crystal  space group  case  expt.  theory  remark  result
Ga3Al2P5  C2  Sb substituting for P (site 3 of 3), 1 in 15  -  PBE0-1/3  -  calculated widest gap near the Fermi level 3.273 eV; calculated gap between filled and empty levels 3.273 eV
palladium iron chloride PdFeCl4  I-4  aluminum at the iron position (Al(Fe)), site fraction 1/4  -  HSEsol  -  calculated widest gap near the Fermi level 1.058 eV; calculated gap between filled and empty levels 1.058 eV; net spin moment of the cell 11 μB; largest spin moment on one atom 3.919 μB
SO3  P21/c  tin at the sulfur position (Sn(S)), site fraction 1/8  -  HSE06+D3(BJ)  doubtful  calculated widest gap near the Fermi level 3.356 eV
Hg3Zn3SeTe5  Pm  -  -  r2SCANh  -  calculated widest gap near the Fermi level 0.730 eV; calculated gap between filled and empty levels 0.730 eV
CdSnO2  Pm  neutral Cd vacancy (site 3 of 3), 24-atom cell  -  r2SCAN0  -  calculated widest gap near the Fermi level 2.002 eV; calculated gap between filled and empty levels 2.002 eV
GdMnGe2O7  Cmme  -  -  RS-DDH  -  calculated widest gap near the Fermi level 3.970 eV; calculated gap between filled and empty levels 3.970 eV; largest spin moment on one atom 6.943 μB
AgNi2AsO6  R3  neutral arsenic vacancy defect (Vac(As)), 40-site supercell  -  HSE06 hybrid DFT  doubtful  calculated widest gap near the Fermi level 0.802 eV; calculated gap between filled and empty levels 0.802 eV; net spin moment of the cell 9 μB; largest spin moment on one atom 1.720 μB
Al4NP2As  Pmm2  neutral phosphorus vacancy defect (Vac(P)) (site 1 of 2), 32-site supercell  -  DD-r2SCANH  doubtful: the run may have ended in a false, metastable or unconverged electronic or spin state  calculated widest gap near the Fermi level 0.516 eV; calculated gap between filled and empty levels 0.000 eV; net spin moment of the cell 0.500 μB; largest spin moment on one atom 0.057 μB
zirconium tin sulfide Zr2SnS6  P-3m1  selenium at the sulfur position (Se(S)) (site 3 of 3), site fraction 1/24  -  OFR2  -  calculated widest gap near the Fermi level 1.010 eV; calculated gap between filled and empty levels 1.010 eV
AgAlGeSe4  I-4  neutral silver antisite on the selenium site (Ag(Se)), 35-site supercell  undoped AgAlGeSe4 (phase not stated): band gap = 2.02 eV  PBEsol+D3(BJ)  -  calculated widest gap near the Fermi level 0.595 eV; calculated gap between filled and empty levels 0.000 eV
La2CdZnAs2O2  P-4m2  -  -  HSE06 hybrid DFT  -  calculated widest gap near the Fermi level 1.653 eV; calculated gap between filled and empty levels 1.653 eV
Ga6AlN7  R3m  -  -  HSE06 hybrid DFT  -  calculated widest gap near the Fermi level 3.274 eV; calculated gap between filled and empty levels 3.274 eV
ZnSiO3  Pnc2  antimony at the zinc position (Sb(Zn)), site fraction 1/8  -  HSE06 hybrid DFT  -  calculated widest gap near the Fermi level 3.293 eV; calculated gap between filled and empty levels 0.000 eV
ordered In0.5Ga0.5Se  R3m  -  -  PBEsol+D3(BJ)  -  calculated widest gap near the Fermi level 0.511 eV; calculated gap between filled and empty levels 0.511 eV
Y2C3N6  C2/m  Mn substituting for Y, 25% Mn  -  HSE06 hybrid DFT  -  calculated widest gap near the Fermi level 1.775 eV; calculated gap between filled and empty levels 0.517 eV; net spin moment of the cell 4 μB; largest spin moment on one atom 3.803 μB
tysonite LaF3  P-3c1  -  band gap = 9.7 eV  HSE06 hybrid DFT  -  calculated widest gap near the Fermi level 9.793 eV; calculated gap between filled and empty levels 9.793 eV